Computed values

Ba2Ga3Si (P6/mmm, hexagonal), -2% biaxial strain in the (11-20) plane; HISS; mean density of states in a window of roughly ±0.4 eV centred on EF 0.347 states/eV per atom; total energy per atom referenced to zero strain 8.546 meV/atom; average in-plane stress (tensile positive) -2.513 GPa
NiMoO3 (R-3, rhombohedral), -2% biaxial strain in the (0001) plane; r2SCAN; cell volume per atom 9.9 Å³ per atom
MoTiCN (P2/m); HSE06; mean density of states in a window of roughly ±0.2 eV centred on EF 0.322 states/eV per atom
Ca6Se3TeS2 (C2/m, monoclinic); r2SCAN0; theoretical Eg 3.81 eV
WTiSi3C5 (P3m1, trigonal), -1.6% uniaxial strain along [11-20]; SCAN+rVV10 (remark: doubtful: the cells may differ in a second way, such as a distortion that only some of them made, so their differences needn't come from the stated change); mean density of states in a window of roughly ±0.2 eV centred on EF 0.228 states/eV per atom; total energy per atom referenced to zero strain 0.379 meV/atom; longitudinal stress in uniaxial tension (+) or compression (−) -4.289 GPa
Sr4Zr3PbO12 (Im-3m, cubic); BEEF-vdW; formation enthalpy -2.94 eV per atom
BaTaNO2 (P4mm, tetragonal); LDA; theoretical minimum direct band gap 1.291 eV
Ga2AlN2P (Imm2, orthorhombic); PBEsol; longest center-to-vertex distance in the P coordination polyhedron 2.312 Å